Computed values

wurtzite AlN with B on 4.17% of the cation sites, (0001) film at +1% biaxial strain, one quasi-random Al46B2N48 cell; r2SCAN+rVV10 (remark: not checked against measurements); c-axis longitudinal acoustic velocity with piezoelectric stiffening: 11.05 km s⁻¹
wurtzite AlN with Sc on 27.1% of the cation sites, (0001) film at 0% biaxial strain, one quasi-random Al35Sc13N48 cell; DFT (LDA) (remark: not checked against measurements); c-axis longitudinal acoustic velocity with piezoelectric stiffening: 8.98 km s⁻¹
Zn/Hf co-substituted wurtzite AlN with cation-site fractions of 16.7% Zn and 16.7% Hf, (0001) film, biaxial strain ε = -2%, one quasi-random cation arrangement in an Al32Zn8Hf8N48 cell; DFT-PBEsol (remark: not checked against measurements); c-axis longitudinal acoustic velocity with piezoelectric stiffening: 7.62 km s⁻¹
wurtzite Al0.75Sc0.25N with P on 4.17% of the anion sites, stress-free, one quasi-random Al36Sc12P2N46 cell; r2SCAN+rVV10; c-axis longitudinal acoustic velocity with piezoelectric stiffening: 9.49 km s⁻¹
wurtzite GaN with Ca on 16.7% of the cation sites and Ti on 16.7% of the cation sites, stress-free, one quasi-random Ga32Ca8Ti8N48 cell; r2SCAN+rVV10 (remark: not checked against measurements); c-axis longitudinal acoustic velocity with piezoelectric stiffening: 7.08 km s⁻¹
wurtzite AlN with In on 16.7% of the cation sites, (0001) film at 0% biaxial strain, one quasi-random Al40In8N48 cell; DFT-PBEsol (remark: not checked against measurements); c-axis longitudinal acoustic velocity with piezoelectric stiffening: 9.32 km s⁻¹
wurtzite-structure Al0.67Sc0.33N with 6.25% cation-site occupancy by titanium and 2.08% charge-compensating metal-site vacancies, fully relaxed, single Al28Sc16Ti3N48 SQS; DFT-PBEsol; c-axis longitudinal acoustic velocity with piezoelectric stiffening: 7.84 km s⁻¹
wurtzite GaN alloyed with In at 33.3% of the cation sites, fully relaxed, single Ga32In16N48 SQS; hybrid DFT (HSE06) (remark: not checked against measurements); c-axis longitudinal acoustic velocity with piezoelectric stiffening: 7.23 km s⁻¹
Mg-doped wurtzite Al0.75Sc0.25N with 12.5% cation substitution and compensating N vacancies on 4.17% of N sites, fully relaxed, single Al30Sc12Mg6N46 SQS; DFT (LDA); c-axis longitudinal acoustic velocity with piezoelectric stiffening: 8.32 km s⁻¹
wurtzite Al0.75Sc0.25N with Ca on 18.8% of the cation sites and compensating vacancies on 6.25% of the N sites, stress-free, one quasi-random Al27Sc12Ca9N45 cell; hybrid DFT (HSE06); c-axis longitudinal acoustic velocity with piezoelectric stiffening: 7.75 km s⁻¹
Mg/Si co-substituted wurtzite GaN with cation-site fractions of 16.7% Mg and 16.7% Si, (0001) film, biaxial strain ε = 0%, one quasi-random cation arrangement in a Ga32Mg8Si8N48 cell; DFT (LDA) (remark: not checked against measurements); c-axis longitudinal acoustic velocity with piezoelectric stiffening: 8.40 km s⁻¹
wurtzite AlN with Mg on 16.7% of the cation sites and Ge on 16.7% of the cation sites, stress-free, one quasi-random Al32Mg8Ge8N48 cell; DFT (r2SCAN); c-axis longitudinal acoustic velocity with piezoelectric stiffening: 9.92 km s⁻¹